Within r2SCAN+rVV10, P63/mmc Sr(0001) on I4/mmm Ba4As2O(001) is found to have a closest atomic contact across the interface of 3.12 Å and an interface dipole of 0.94 eV.
Ti3Ge (110)/SiC (110) [F-43m] was studied in r2SCAN+rVV10, where its closest atomic contact across the interface equals 2.05 Å and its interface dipole equals -1.18 eV.
C2/m Sr2Ru3O10(100) on F-43m AlAs(110) was studied in r2SCAN+rVV10, where its closest atomic contact across the interface equals 1.68 Å and its interface dipole equals -0.55 eV.
ZrSi2 (010)/As2Te3 (201) was studied in r2SCAN+rVV10, where its closest atomic contact across the interface equals 2.57 Å and its interface dipole equals -1.16 eV.
Within r2SCAN+rVV10, RuAl (100)/SrCO3 (001) is found to have a closest atomic contact across the interface of 2.15 Å and an interface dipole of 2.94 eV.
Within r2SCAN+rVV10, R-3m PdCoO2(0001) on R-3m MgB9N(0001) is found to have a closest atomic contact across the interface of 2.19 Å and an interface dipole of 0.40 eV.
SrBi2Ta2O9 (100)/Rb3AuO (100) was studied in r2SCAN+rVV10, where its closest atomic contact across the interface equals 2.18 Å.
ScAl3 (100)/Sb2S3 (100) was studied in r2SCAN+rVV10, where its closest atomic contact across the interface equals 2.23 Å and its interface dipole equals -1.06 eV.